First-principles data

1. HfAu2Al [P63/mmc]: GGA-PBEsol elastic constant C33 253.3 GPa, elastic constant C44 57.69 GPa, Poisson's ratio (Hill average) 0.342, longitudinal speed of sound in a polycrystal 4.094 km/s, transverse speed of sound in a polycrystal 2.009 km/s, elastic Debye temperature 256.6 K
2. Ru3Rh [P-6m2, #187]: GGA-PBEsol elastic constant C33 659.0 GPa, elastic constant C44 164.1 GPa, Poisson's ratio (Hill average) 0.262